DFT results

At the TASK on r2SCAN+rVV10 geometries level, a wurtzite-phase Al₀.₆₇Sc₀.₃₃N(0001) layer between two platinum (111) contacts held at the same potential (8 cation planes thick, ordered alloy with zigzag chains of the rarer cation, fcc Pt strained to fit the film, abrupt single-domain model, with Nb in place of the metal of the electrode's first plane at its top interface) (remark: not checked against measurements; an electrode reconstructed; such voltages were far off in lab checks, mostly with the wrong sign) shows a built-in voltage (top electron barrier minus bottom, at zero displacement field) of -0.91 V.

At the LDA on r2SCAN+rVV10 geometries level, a wurtzite-phase Al₀.₆₇Sc₀.₃₃N(0001) layer between two molybdenum (110) contacts held at the same potential (8 cation planes thick, ordered alloy with zigzag chains of the rarer cation, bcc Mo strained to fit the film, single domain, with Mg in place of all the outermost cations at its top interface) (remark: not checked against measurements; an interface reacted; such voltages were far off in lab checks, mostly with the wrong sign) shows a built-in voltage (top electron barrier minus bottom, at zero displacement field) of 0.22 V.